Calculated properties

GaAs(110) (initially clean) + 8.9 HBr(ads) per nm², 1.35 nm² supercell
functional: r2SCAN+rVV10
remark: a rebuilt layer, which a real surface needn't reach
mean q_Bader(Ga) before modification, lifted surface Ga bonded to 1 added Br atoms: 0.68 e
mean Bader charge of lifted surface Ga bonded to 1 Br from the added atoms, after modification: 0.98 e

fluorinated anatase TiO2 (101) surface bearing 5.2 terminal F/nm² and 5.2 bridging F/nm², after 2.6 O/nm² were each substituted by 2 F, 1.16 nm² supercell
functional: r2SCAN+rVV10
remark: a rebuilt layer, which a real surface needn't reach
initial-state mean Bader charge of the surface titanium atoms that go on to bond 1 added F: 2.40 e
mean net atomic charge (Bader) after modification, surface Ti with 1 added F neighbours: 2.41 e
mean bond distance ⟨r⟩ before surface treatment for the surviving backbonds to F and O of a surface Ti atom to which the treatment attaches 1 new F: 1.962 angstrom
mean interatomic distance along the retained back-bonds between surface Ti bound to 1 newly introduced F and its F and O neighbours, following modification: 1.928 angstrom

initially bare hexagonal La2O3(0001), after adsorbing 3.3 HBr per nm², 1.20 nm² cell
functional: r2SCAN+rVV10
remark: a rebuilt layer, which a real surface needn't reach
initial-state mean Bader charge of the surface lanthanum atoms that go on to bond 1 added Br: 2.09 e
mean net atomic charge (Bader) after modification, surface La with 1 added Br neighbours: 2.10 e
initial mean bond distance to back-bonded O neighbours, intact bonds, for surface La that takes up 1 added Br: 2.545 angstrom
mean d(La–O) of intact back bonds, post-modification, surface La with 1 added Br: 2.483 angstrom

reconstructed clean C54-TiSi2(001) after adsorption of 11.5 I per nm², 1.57 nm² supercell
functional: r2SCAN+rVV10
remark: a rebuilt layer, which a real surface needn't reach
initial-state mean Bader charge of the surface titanium atoms that go on to bond 2 added I: 1.24 e
mean net atomic charge (Bader) after modification, surface Ti with 2 added I neighbours: 1.32 e
initial average length of the back bonds to silicon and titanium left intact by the modification, for surface titanium that binds 2 of the introduced iodine atoms: 2.603 angstrom
avg. length of intact Ti–Si/Ti–Ti back bonds, after modification, surface Ti with 2 added I: 2.699 angstrom

Ge(110) with a full top-site H termination (one H per top Ge atom) after adsorbing 0.7 HCl per nm², 1.36 nm² supercell
functional: r2SCAN+rVV10
remark: a rebuilt layer, which a real surface needn't reach
initial-state mean Bader charge of the surface germanium atoms that go on to bond 1 added Cl: 0.31 e
mean net atomic charge (Bader) after modification, surface Ge with 1 added Cl neighbours: 0.43 e
average initial length of the Ge–Ge back bonds left unbroken by the modification, for surface Ge atoms that bond to 1 added Cl: 2.433 angstrom
mean Ge–Ge back-bond length after modification, intact back bonds of surface Ge bonded to 1 added Cl: 2.431 angstrom

α-quartz SiO2(10-10) with 7.6 vicinal silanols per nm², after replacing 5.3 OH per nm² by Cl, 1.31 nm² cell
functional: r2SCAN+rVV10
initial-state mean Bader charge of the surface silicon atoms that go on to bond 1 added Cl: 3.35 e
mean net atomic charge (Bader) after modification, surface Si with 1 added Cl neighbours: 3.29 e
initial mean bond distance to back-bonded O neighbours, intact bonds, for surface Si that takes up 1 added Cl: 1.618 angstrom
mean d(Si–O) of intact back bonds, post-modification, surface Si with 1 added Cl: 1.613 angstrom

initially bare rutile SnO2(110) surface at HBr coverage of 3.1 nm⁻², 1.29 nm² supercell
functional: r2SCAN+rVV10
remark: sensitive to the slab's thickness
initial-state mean Bader charge of the surface tin atoms that go on to bond 1 added Br: 2.53 e
mean net atomic charge (Bader) after modification, surface Sn with 1 added Br neighbours: 2.47 e
initial mean bond distance to back-bonded O neighbours, intact bonds, for surface Sn that takes up 1 added Br: 2.035 angstrom
mean d(Sn–O) of intact back bonds, post-modification, surface Sn with 1 added Br: 2.081 angstrom

hydroxylated monoclinic ZrO2(001), with 7.5 bridging OH per nm², after replacing 3.7 OH per nm² by Br, 1.07 nm² supercell
functional: r2SCAN+rVV10
initial-state mean Bader charge of the surface zirconium atoms that go on to bond 1 added Br: 2.66 e
mean net atomic charge (Bader) after modification, surface Zr with 1 added Br neighbours: 2.62 e
initial mean bond distance to back-bonded O neighbours, intact bonds, for surface Zr that takes up 1 added Br: 2.137 angstrom
mean d(Zr–O) of intact back bonds, post-modification, surface Zr with 1 added Br: 2.109 angstrom

SrTiO3(001) (tetragonal, SrO-terminated), bare before adsorption of 7.4 HCl per nm², 1.21 nm² supercell
functional: r2SCAN+rVV10
remark: a rebuilt layer, which a real surface needn't reach
mean q_Bader(Sr) before modification, lifted surface Sr bonded to 5 added Cl atoms: 1.61 e
mean Bader charge of lifted surface Sr bonded to 5 Cl from the added atoms, after modification: 1.65 e

ZrN(100) slab, initially bare, with I surface coverage of 2.4 atoms per square nanometre, 0.84 nm² supercell
functional: r2SCAN+rVV10
initial-state mean Bader charge of the surface zirconium atoms that go on to bond 1 added I: 1.99 e
mean net atomic charge (Bader) after modification, surface Zr with 1 added I neighbours: 2.08 e
initial mean bond distance to back-bonded N neighbours, intact bonds, for surface Zr that takes up 1 added I: 2.268 angstrom
mean d(Zr–N) of intact back bonds, post-modification, surface Zr with 1 added I: 2.294 angstrom

Si(110), H-capped at every top Si atom, with I in place of 4.8 H per nm², 1.25 nm² supercell
functional: r2SCAN+rVV10
initial-state mean Bader charge of the surface silicon atoms that go on to bond 1 added I: 0.67 e
mean net atomic charge (Bader) after modification, surface Si with 1 added I neighbours: 0.30 e
average initial length of the Si–Si back bonds left unbroken by the modification, for surface Si atoms that bond to 1 added I: 2.346 angstrom
mean Si–Si back-bond length after modification, intact back bonds of surface Si bonded to 1 added I: 2.335 angstrom

monolayer MoS2 + 1.4 H/nm² adsorbed, 1.40 nm² supercell
functional: r2SCAN+rVV10
initial-state mean Bader charge of the surface sulfur atoms that go on to bond 2 added H: -0.66 e
mean net atomic charge (Bader) after modification, surface S with 2 added H neighbours: -0.23 e
initial mean bond distance to back-bonded Mo neighbours, intact bonds, for surface S that takes up 2 added H: 2.403 angstrom
mean d(S–Mo) of intact back bonds, post-modification, surface S with 2 added H: 2.515 angstrom

initially bare amorphous HfO2, after adsorbing 10.0 HCl per nm², 1.20 nm² cell
functional: r2SCAN+rVV10
remark: a rebuilt layer, which a real surface needn't reach; one patch of a glass that a learned potential made
mean q_Bader(Hf) before modification, lifted surface Hf bonded to 3 added Cl atoms: 2.66 e
mean Bader charge of lifted surface Hf bonded to 3 Cl from the added atoms, after modification: 2.60 e
initial mean length of the Hf–O back bonds that survive modification, for surface Hf that ends up lifted and bonded to 3 added Cl: 2.084 angstrom
average length of the remaining back bonds to O on the modified surface, for lifted surface Hf binding 3 added Cl: 2.075 angstrom

initially bare NbN(100), after adsorbing 1.3 H per nm², 0.78 nm² cell
functional: r2SCAN+rVV10
initial-state mean Bader charge of the surface niobium atoms that go on to bond 1 added H: 1.81 e
mean net atomic charge (Bader) after modification, surface Nb with 1 added H neighbours: 1.92 e
initial mean bond distance to back-bonded N neighbours, intact bonds, for surface Nb that takes up 1 added H: 2.190 angstrom
mean d(Nb–N) of intact back bonds, post-modification, surface Nb with 1 added H: 2.235 angstrom

hexagonal 4H-SiC(11-20), initially bare, with Cl adsorbed at 14.9 per nm², 1.07 nm² supercell
functional: r2SCAN+rVV10
remark: a rebuilt layer, which a real surface needn't reach
mean q_Bader(Si) before modification, lifted surface Si bonded to 3 added Cl atoms: 2.76 e
mean Bader charge of lifted surface Si bonded to 3 Cl from the added atoms, after modification: 3.05 e
initial mean length of the Si–C back bonds that survive modification, for surface Si that ends up lifted and bonded to 3 added Cl: 1.764 angstrom
average length of the remaining back bonds to C on the modified surface, for lifted surface Si binding 3 added Cl: 1.787 angstrom

GaN(10-10) slab, initially bare, with H surface coverage of 6.1 atoms per square nanometre, 0.99 nm² supercell
functional: r2SCAN+rVV10
initial-state mean Bader charge of the surface gallium atoms that go on to bond 1 added H: 1.55 e
mean net atomic charge (Bader) after modification, surface Ga with 1 added H neighbours: 1.52 e
initial mean bond distance to back-bonded N neighbours, intact bonds, for surface Ga that takes up 1 added H: 1.867 angstrom
mean d(Ga–N) of intact back bonds, post-modification, surface Ga with 1 added H: 1.966 angstrom